Simulation summary

We ran ωB97M-V/C-PCM//B3LYP-D4 on Si–N bond cleavage by HF together with H3O⁺ in the silicon nitride cluster model Si(OH)2F-NHSiH3 in aqueous solution (3 further explicit waters, etchant at 1 mol/L, its parts already together, associative path) (remark: this method missed its lab check) and found that its relative Gibbs energy of the pre-reactive complex (25 °C, separated reactants as zero) is 19.0 kJ mol⁻¹.

When the equilibrium [Ca(C3H3O4)(H2O)6]⁺ + H2O ⇌ [Ca(C3H2O4)(H2O)7] + H⁺ in aqueous solution (ligand, in any protonation state: malonate) is calculated with r2SCAN-D4/SMD//B3LYP-D4 with 12 explicit outer waters (remark: the same calculation in ωB97M-V/SMD missed its lab check; the method's mean absolute error on like measurements is 2.6 log units), the pK_a at 25 °C is 2.9.

When a Ti atom (bonded to 4 F, and to 2 O of the surface) of intact adsorbed TiF4 on amorphous HfO2 with 6.7 OH per nm² (coverage 0.84 per nm²) is calculated with r2SCAN ΔSCF on r2SCAN+rVV10 geometries (remark: not checked against measurements; one small patch, and a learned potential made the glass; partly dissociated, with a bond stretched by over 18%; a bond of the surface opens; less sure, as electrons probably drifted into a level that the hole pulls down; less sure for a transition metal in a compound), the XPS chemical shift of Ti 2p3/2 vs. Ti bonded to 4 F in TiF4(g) is -3.56 eV and the final-state contribution to the Ti 2p3/2 core-level shift relative to Ti bonded to 4 F in gas-phase TiF4 is -2.46 eV.

We ran HSE06 on r2SCAN geometries on an O atom (bonded to 2 In, 1 Ga and 1 Zn; 3.82 Å from the defect) at interstitial H (charge -1; as a hydroxyl; nearest metals Zn at 2.6 Å, In at 2.8 Å, Ga at 2.8 Å, In at 2.8 Å and Zn at 2.9 Å) in amorphous InGaZnO_x (In/Ga/Zn molar ratio 3/1/2) (remark: such values missed their lab check; a learned potential made the glass; it may ionize in a larger cell; metals trap two of the electrons, and in HSE06 such forms are almost never as stable as charge +1) and found that its ¹⁷O quadrupolar coupling constant C_Q is 4.56 MHz.

When a Ga atom (bonded to 5 O; 3.90 Å from the defect) at an O vacancy holding two H (charge 0; as two H on metals; the missing O was bonded to 2 Ga and 1 Zn; nearest metals Ga at 1.7 Å, Ga at 1.9 Å, Zn at 2.0 Å, Zn at 3.0 Å and Ga at 3.1 Å) in amorphous Ga-Zn-O with Ga:Zn = 2:1 is calculated with LAK on r2SCAN geometries (remark: such values missed their lab check; a learned potential made the glass), the NQCC C_Q for Ga-71 is -14.0 MHz.

When an O atom (bonded to 3 Al at 1.75 to 1.96 Å; 4.3 Å from the defect's centre; 4.7 Å into the amorphous Al2O3 from the interface) at an O vacancy (charge +2; 3.0 Å into the amorphous Al2O3 from the interface) in a stack of ZrO2 on Al2O3 (both amorphous) is calculated with HSE06 ΔSCF (remark: atoms' shifts narrowly missed their lab check; one small model of the interface; includes a wider rearrangement of the stack; includes this model's interface dipole), the O 1s binding energy shift relative to the average inside the defect-free amorphous ZrO2 is 1.35 eV.

We ran LAK on r2SCAN geometries on an O atom (bonded to 1 In and 2 Ga; 2.60 Å from the defect) at an O vacancy (charge +2; the missing O was bonded to 3 Ga; nearest metals Ga at 2.0 Å, Ga at 2.1 Å, Ga at 2.2 Å, In at 3.2 Å and Ga at 3.7 Å) in amorphous In-Ga-O with In:Ga = 1:2 (remark: such values missed their lab check; a learned potential made the glass; includes a lasting rearrangement of the glass) and found that its ¹⁷O quadrupolar coupling constant C_Q is 5.16 MHz.

When an In atom (bonded to 4 O; to 5 O without the defect; 2.33 Å from the defect) at an O vacancy holding one H (charge +1; as H on metal; the missing O was bonded to 1 In, 1 Ga and 1 Zn; nearest metals Ga at 1.8 Å, Zn at 1.9 Å, In at 2.3 Å, Ga at 3.2 Å and Ga at 3.5 Å) in amorphous InGaZnO_x (In/Ga/Zn molar ratio 3/2/1) is calculated with DFT (r2SCAN) (remark: not checked against measurements; a learned potential made the glass; without the cell's charged background, about 0.2 eV higher per unit of positive charge; with the core hole its sign may differ), the In 1s binding energy shift without final-state effects, relative to the In average in the defect-free film is 0.50 eV and the change in the atom's initial-state In 1s binding energy on introducing the defect is 0.66 eV.

We ran PBEsol on r2SCAN geometries on an extra Ge atom in amorphous SiBCN with 8% H (charge +2, Fermi level at mid-gap, mean over cells' lowest sites) (remark: not checked against measurements; the glass is a bond-switching model; the guest binds to a flaw of the glass in some cells; the glass settled further in some cells; this method may prefer other sites) and found that its solution energy with bulk germanium as the reference state is 0.96 eV and its solution energy referenced to the isolated Ge atom is -3.19 eV.

We ran DFT (r2SCAN) on Rh migration by the vacancy mechanism in W [Im-3m] (on W's site, paired with a vacancy of W) (remark: this method missed its lab check on differences between solutes) and found that its E_a for diffusion, equilibrium c_v is 4.82 eV and its extrinsic diffusion activation energy (fixed vacancy concentration) is 1.21 eV.

We ran rev-vdW-DF2 on CH2NH2(ads) on Pt(111) and found that its net QTAIM charge on the adsorbate is 0.21 e, its adsorbate-induced work function change, one adsorbate per 1.29 nm² is -0.95 eV and its highest harmonic vibrational frequency of the adsorbate is 3429 1/cm.

When Se substituting for N in β-silicon nitride (2c (on the threefold axis) N site, charge -1, no free-carrier scattering, averaged over directions) is calculated with HSE06 (partly with r2SCAN force constants) + T-matrix and Boltzmann transport (remark: the same calculation in r2SCAN missed its lab check on dopants that give free carriers; the defect's scattering is probably a little low; may not be converged in the phonon mesh; rough, as it's largely extrapolated to long waves; this method makes the pure crystal's conductivity far too high), the 300 K lattice thermal conductivity at a defect density of 1E21 cm-3 is 26.9 W m-1 K-1.

We ran DD-r2SCAN on a defect pair of Ga substituting for Mg and a missing Mg atom in cubic magnesium oxide (MgO) [No. 225] (in its lowest form at each charge) (remark: not checked against measurements) and found that its Ω_rel at q = 0 is 0.0 Å³.

We ran DD-PBE0 on HSE06 geometries on Al on Si's site next to Al on Si's site in 4H-SiC [P63mc] (4H polytype, charge 0, spin 1, on the quasi-cubic site of Si and the quasi-cubic site of Si, about Cs symmetry, nucleus: C with 3 Si at 1.85 to 1.86 Å and 1 Al at 2.00 Å, 3.15 Å from the atom with the most spin, mean of 2 alike) (remark: the ground state is unsure; probably depends on the cell's size) and found that its isotropic ¹³C hyperfine coupling constant is 6.09 MHz, its dipolar part of the ¹³C hyperfine interaction, (A∥ − A_iso)/2 is 5.58 MHz and its net unpaired spin inside the atomic Voronoi polyhedron is 0.135 electrons.

We ran PBEsol on HSE06 geometries on a defect pair of Ga substituting for In and Mg substituting for In in c-indium oxide (charge 0, spin 1/2, on the In site with 6 O at a mean 2.18 Å and the In site with 6 O at a mean 2.19 Å, about C1 symmetry, nucleus: In with 5 O at 2.11 to 2.20 Å, 2.57 Å from the atom with the most spin) (remark: a lower, rearranged state exists; the isotropic part lacks core polarization) and found that its A_iso(¹¹⁵In) is -120 MHz and its b(¹¹⁵In) (A∥ = a + 2b) is 1.46 MHz.

We ran hybrid DFT (HSE06) on a vacancy of Zr in ZrSiO4 [I41/amd] (charge -1, spin 1/2, about C1 symmetry, nucleus: Zr with 8 O at 1.98 to 2.38 Å, 2.38 Å from the atom with the most spin) (remark: this charge is never the stable one; the state is in doubt; the isotropic part is numerically unsure by about 3 MHz; the isotropic part lacks core polarization) and found that its ⁹¹Zr isotropic hyperfine coupling constant is 7.49 MHz.

We ran DFT (r2SCAN) on an O vacancy decorated with 2 F near the interface of Al2O3 on an Ga-terminated GaAs(001) substrate (0.1 Å into the amorphous Al2O3 from interface 1, the upper cation-terminated (001) face of GaAs against Al2O3) (remark: one site in one model; includes a wider rearrangement of the stack; a lower structure may be missing; not checked against measurements) and found that its binding energy (positive if bound) relative to 2 separate atoms of interstitial F 5.5 Å into the amorphous Al2O3 (Fermi level at the VBM of GaAs) is 1.40 eV, its binding energy (positive if bound) relative to 2 separate atoms of interstitial F 5.5 Å into the amorphous Al2O3 (Fermi level at mid-gap of GaAs) is 1.40 eV and its binding energy (positive if bound) relative to 2 separate atoms of interstitial F 5.5 Å into the amorphous Al2O3 (Fermi level at the CBM of GaAs) is 1.40 eV.

When B on Ga's site next to Mg on Ga's site in wurtzite GaN [P63mc] (charge 0, spin 1/2, about C1 symmetry, nucleus: Mg with 4 N at 2.03 to 2.13 Å, part of the defect, 3.81 Å from the atom with the most spin) is calculated with r2SCAN on HSE06 geometries (remark: the isotropic part lacks core polarization), the isotropic HFCC of magnesium-25 is 0.02 MHz and the axial component b of the ²⁵Mg hyperfine tensor (A_∥ = A_iso + 2b) is -0.07 MHz.

We ran HSE06 (relaxed in HSE06) on oxygen vacancy (V_O) in amorphous indium scandium oxide with In:Sc = 5:1 (remark: a learned potential made the glass; not checked against measurements) and found that its SD over sites of the lowest one-hop vacancy diffusion barrier, charge state +2 is 0.41 eV.

We ran r2SCAN on HSE06 geometries on a defect pair of C substituting for O and Zr substituting for Si in low quartz (silica) (charge +1, spin 1/2, about C1 symmetry, nucleus: Zr with 5 O at 1.89 to 2.58 Å and 1 C at 2.13 Å, part of the defect, 2.13 Å from the atom with the most spin) (remark: a lower, rearranged state exists) and found that its C_Q(⁹¹Zr) is 23.5 MHz and its net unpaired spin inside the atomic Voronoi polyhedron is 0.071 electrons.

When a defect pair of Ti substituting for Hf and Y substituting for Hf in HZO (HfZrO4) [No. 7] (polar orthorhombic phase, Hf and Zr in alternate (001) planes, charge 0, spin 1/2, about C1 symmetry) is calculated with PBEsol on HSE06 geometries (remark: a lower, rearranged state exists), the total spin-up minus spin-down population of the Hf atoms is -0.01 electrons, the total spin-up minus spin-down population of the O atoms is 1.04 electrons, the total spin-up minus spin-down population of the Ti atoms is -0.02 electrons, the total spin-up minus spin-down population of the Y atoms is 0.00 electrons and the total spin-up minus spin-down population of the Zr atoms is -0.01 electrons.

We ran DD-r2SCAN on Mg on Ga's site next to a vacancy of Ga in zinc-blende GaP [F-43m] (in its lowest form at each charge) (remark: the pair may not be bound; not checked against measurements) and found that its lowest principal value of the defect elastic dipole, q = -4, Fermi energy at the valence-band maximum (expansion positive) is -2.3 eV, its intermediate principal double-force moment of the defect (elastic dipole, positive = expansive), charge -4, Fermi level at the top of the valence band is -1.3 eV and its maximum principal elastic dipole, charge -4, E_F − E_VBM = 0 (positive for expansion) is -0.6 eV.

When the reaction PtCl2(CO)2* → PtCl2(CO)* + CO* on Si-terminated PtSi(011) (axes b < a < c) precovered with 2.5 H per nm² (1.58 nm² cell) is calculated with harmonic transition-state theory on rev-vdW-DF2 (remark: this method missed its lab check on clean surfaces' barriers; a pose with a barely broken bond is lower; an adsorbed state may be short-lived; it may split as it lands; a lower path, on which other bonds change too, may exist; may be too fast, as any rise to the separated fragments isn't counted), the log10 of the forward rate coefficient in s⁻¹ at 200 °C is 9.7, the log10 of the forward rate coefficient in s⁻¹ at 300 °C is 10.4 and the log10 of the forward rate coefficient in s⁻¹ at 400 °C is 10.9.

When an anatase cell of 16 TiO2 units with 3 Sb and 1 Li occupying Ti positions (lowest arrangement found, stress-free, space group C2, the ideal anatase cell's axes a ≤ b) is calculated with r2SCAN+rVV10 (remark: not checked against measurements; includes local shifts around the defects), the polar displacement parallel to a averaged over titanium sites is 0.006 Å, the average polar displacement of Ti along b is 0.006 Å, the average polar displacement of Ti along c is 0.000 Å and the polarization P from ionic displacements and formal charges is 0.7 μC/cm².